Cu5Si [P4/mmm, no. 123] by r2SCAN -> unscreened Drude plasma energy 7.26 eV, minimum Drude plasma frequency over polarization directions 6.37 eV, ħω of the lowest plasmon 13.56 eV, plasmonic quality factor −ε1/ε2 at 633 nm 0.76, solar-weighted absorptance of an optically thick sample 25 %, VLT (10 nm film) 24 %
LaRh(BO3)2 [R-3, no. 148] by r2SCAN -> calculated electronic band gap 2.2 eV
MnCu6Zn [C2/m, no. 12] by r2SCAN -> elastic constant C46 -4.7 GPa
CeAcVN4 [Cmcm, no. 63] by r2SCAN -> cell volume per atom 14 Å3/atom
Pt2CuZn [Cmmm, no. 65] by r2SCAN -> D(EF) with spin-orbit interaction 0.37 per eV per atom, cohesive energy per atom with spin-orbit coupling (SOC) 4.31 eV/atom
Na3PaO4 [Fmmm, no. 69] by r2SCAN -> cell volume per atom 14 Å3/atom
FeIrP [F-43m, no. 216] by r2SCAN -> d ln μ/d ln V of the magnetic moment μ 2.39, K 200 GPa
Sr2AgAl4Si3 [P-4m2, no. 115] by r2SCAN -> ε″ (interband, 0.5 eV) 64, ε″ (interband, 0.75 eV) 30, ε″ (interband, 1 eV) 19, ε″ (interband, 1.25 eV) 18, ε″ (interband, 1.5 eV) 24, ε″ (interband, 2 eV) 19
RbKCuBr4 [P21/m, no. 11] by r2SCAN+rVV10 -> me* along b 0.72 m_0, electron effective mass at 5° from the c axis 23 m_0
Y12Ni5Zn [Immm, no. 71] by r2SCAN -> bulk elastic modulus 57 GPa
V4Mo3Pt [P4/mmm] by r2SCAN -> hyperbolic window width 0.00 eV, average interband dielectric loss factor ε″ over the 800–2500 nm band 80
CsBaAsS4 [Pnma, no. 62] by r2SCAN+rVV10 -> B/G 2.18, vl 3.22 km/s, transverse speed of sound 1.72 km/s, vm 1.92 km/s, Debye temperature 185 K, minimum lattice thermal conductivity 0.39 W m⁻¹ K⁻¹
TiCrMnAl [F-43m, no. 216] by r2SCAN -> bulk elastic modulus 140 GPa
SrAuCrTe3 [P21/m, no. 11] by r2SCAN+rVV10 -> average Bader volume of Sr 19.7 Å^3, average Bader volume of Au 22.4 Å^3, average Bader volume of Cr 12.7 Å^3, average Bader volume of Te 36.2 Å^3
LiTlPaS3 [Cmcm, no. 63] by r2SCAN -> density-of-states mass of conduction electrons 9.1 m_0, electron effective density of states (Nc) at 300 K 6.9e+20 cm⁻³, gap to the next-higher conduction band in the same spin channel 0.00 eV, effective hole mass for density of states calculations 26 m_0, Nv at 300 K 3.4e+21 cm⁻³, energy offset ΔE to the next same-spin valence band 0.00 eV
RuIrZn [I4mm] by r2SCAN -> shear modulus G 119 GPa, elastic modulus 305 GPa, ν 0.28, mass per unit volume 14.3 g/cm³, K 229 GPa, elastic anisotropy index Aᵁ 0.44